First-principles data

r2SCAN+rVV10 run on carbon dioxide [R-3c], at 2 GPa finished: calculated direct band gap = 7.404 eV
PBEsol run on strontium lead zinc chloride SrPbZn2Cl8 [I-4] finished: calculated direct band gap = 4.198 eV